formula, theory, remark, bond dissociation enthalpy at 298 K [kJ mol⁻¹], ΔS of reaction at T = 298 K and p = 1 bar [J/(mol K)]
gas-phase reaction ZrCp2Cl2 → ZrCp2Cl + Cl, PBE0-D3(BJ), not checked against measurements, 420.7, 145